| compound | symmetry | system | theory | remark | relaxation volume ΔV_rel [Å³] |
|---|---|---|---|---|---|
| ZrSi2 | Cmcm | Cl migration by the interstitial mechanism, at rest Cl takes a site of Si and pushes that atom out, at the highest saddle for diffusion within the (010) plane, Cl next to 2 Zr and 8 Si, host Si displaced off the lattice sites | r2SCAN | rough, from a coarse k-mesh | 24.9 |